Task: estimate the PBEsol result for a neutral vacancy on the Cu sublattice (next to 1 Au and 11 Cu) in Cu4Au in Immm (35-atom cell).
Answer: near-Fermi-level density of states (DOS, window half-width ≈ 0.4 eV) 0.301 states/eV per atom

Task: estimate the r2SCAN-L result for Ga incorporated on the B sublattice (next to 3 As and 1 P) in In3B3P5As in P3m1 (1 in 9).
Answer: near-Fermi-level density of states (DOS, window half-width ≈ 0.4 eV) 0.077 states/eV per atom